Calculated properties

crystal & symmetry & functional & result \\
\hline
AcK$_{2}$Te$_{4}$Y & P2/m & r2SCAN+SOC & VB spin splitting 0.00 meV; spin-splitting coefficient α$_{VB}$ 0.00 eV Å; spin splitting of the conduction band 0.00 meV; spin-splitting coefficient α$_{CB}$ 0.00 eV Å \\
Li$_{7}$PaSe$_{6}$ & R3 & r2SCAN+SOC & VB spin splitting 7 meV; spin splitting of the conduction band 6 meV \\
AuNa$_{5}$Sb$_{2}$ & R$\bar{3}$m & r2SCAN+SOC & VB spin splitting 0.00 meV; spin-splitting coefficient α$_{VB}$ 0.00 eV Å; spin splitting of the conduction band 0.00 meV; spin-splitting coefficient α$_{CB}$ 0.00 eV Å \\
Cl$_{6}$Cu$_{2}$HgK$_{2}$ & C2/m & r2SCAN+SOC & VB spin splitting 0.00 meV; spin-splitting coefficient α$_{VB}$ 0.00 eV Å; spin splitting of the conduction band 0.00 meV; spin-splitting coefficient α$_{CB}$ 0.00 eV Å \\